Calculated properties

r²SCAN predicts that Ca2PdZn2 (C2/c) has a ⟨q_Bader⟩(Ca) of 1.34 e, a ⟨q_Bader⟩(Pd) of -1.49 e and a ⟨q_Bader⟩(Zn) of -0.59 e.
r2SCAN+rVV10 gives KLiSr2Cl6 (R3) a mean atomic volume of 28.9 Å³ per atom.